ordered W<sub>0.5</sub>Mo<sub>0.5</sub>O<sub>3</sub> [P4mm, No. 99] by HSE06@PBE -> calculated smallest direct gap 1.785 eV
K3LuI6 [Fm-3m] by PBEsol -> calculated smallest direct gap 3.133 eV
ordered GaSe<sub>0.5</sub>S<sub>0.5</sub>, nanosheet by PBE -> calculated smallest direct gap 2.142 eV
ordered GeS<sub>0.5</sub>Se<sub>0.5</sub>, nanosheet, +2% equibiaxial in-plane strain by PBEsol -> calculated smallest direct gap 1.195 eV